Calculated properties

## beta-Si$_{3}$N$_{4}$ (0001) (clean surface), surface Si atom (bonded to 3 N, and to Cl of the adsorbate; 0.3 Å below the adsorbate-free surface's top heavy atom; Si-N 1.61 to 1.77 Å, Si-adsorbate Cl 2.30 Å) beside intact adsorbed AlCl3, coverage 0.67 per nm²
r2SCAN on r2SCAN+rVV10 geometries results
remark: the surface is metastable, as it has a lower form; at best metastable, as a reacted form is lower
Bader effective charge of silicon in the ground state: 2.97 e
final-state partial charge on Si from Bader analysis, including the charge of the core hole: 2.75 e